Computed values

the gas-phase dissociation Si(NHtBu) → Si + NHtBu was studied in B2GP-PLYP-D3(BJ)//ωB97X-D3(BJ) (remark: not checked against measurements), where its bond strength (BDE, 0 K) equals 4.18 eV.
the gas-phase dissociation TiCl3(OPh) → TiCl2(OPh) + Cl was studied in PBE0-D3(BJ)//ωB97X-D3(BJ) (remark: not checked against measurements), where its bond strength (BDE, 0 K) equals 3.92 eV.
Within PBE0-D3(BJ)//ωB97X-D3(BJ), the gas-phase dissociation AuMe(NH3) → Au(NH3) + CH3 (remark: not checked against measurements) is found to have a bond strength (BDE, 0 K) of 3.29 eV.
the gas-phase dissociation PdCpF → PdCp + F was studied in PBE0-D3(BJ)//ωB97X-D3(BJ) (remark: not checked against measurements; a ground state's spin is unsure; a structure keeps a stray imaginary mode), where its bond strength (BDE, 0 K) equals 3.72 eV.
Within r2SCAN-D4//ωB97X-D3(BJ), the gas-phase dissociation W(OMe)2 → W(OMe) + OCH3 (remark: not checked against measurements; a ground state's spin is unsure) is found to have a bond strength (BDE, 0 K) of 5.02 eV.
the gas-phase dissociation ZrCpBr3 → ZrCpBr2 + Br was studied in PBE0-D3(BJ)//ωB97X-D3(BJ) (remark: not checked against measurements), where its bond strength (BDE, 0 K) equals 4.02 eV.
Within PBE0-D3(BJ)//ωB97X-D3(BJ), the gas-phase dissociation Ga(NMe2)3 → Ga(NMe2)2 + NMe2 (remark: not checked against measurements) is found to have a bond strength (BDE, 0 K) of 3.00 eV.
Within CCSD(T)//ωB97X-D3(BJ), the splitting of a free SbCl5 molecule into neutral SbCl4 and Cl fragments (remark: not checked against measurements) is found to have a bond strength (BDE, 0 K) of 2.54 eV.
Within CCSD(T)//ωB97X-D3(BJ), the gas-phase dissociation HfCl(NMe2) → HfCl + NMe2 (remark: not checked against measurements; the spin-orbit correction may lower a closed shell slightly too much) is found to have a bond strength (BDE, 0 K) of 4.18 eV.
the gas-phase dissociation MoCpCl(CO)2 → MoCl(CO)2 + Cp was studied in B2GP-PLYP-D3(BJ)//ωB97X-D3(BJ) (remark: not checked against measurements; a ground state's spin is unsure), where its bond strength (BDE, 0 K) equals 4.44 eV.
the gas-phase dissociation InMeCl2 → InCl2 + CH3 was studied in PBE0-D3(BJ)//ωB97X-D3(BJ) (remark: not checked against measurements), where its bond strength (BDE, 0 K) equals 2.57 eV.
the gas-phase dissociation ZrF4(SMe2) → ZrF4 + Me2S was studied in B2GP-PLYP-D3(BJ)//ωB97X-D3(BJ) (remark: not checked against measurements), where its bond strength (BDE, 0 K) equals 0.81 eV.